Calculated properties

Q: What does a mean-field microkinetic model on r2SCAN+rVV10//rev-vdW-DF2 (worse than guessing on published processes) give for Mo growth on Mo(110) by thermal ALD, half-cycle A: MoF6, half-cycle B: B2H6 (doses: 10 Pa for 2 s then 100 Pa for 10 s, with 5 s purges) (remark: this model missed its lab check; self-limited growth)?
A: The net growth per cycle (GPC) of Mo at 300 °C is 0.55 atoms/nm² and the net growth per cycle (GPC) of Mo at 400 °C is 2.3 atoms/nm².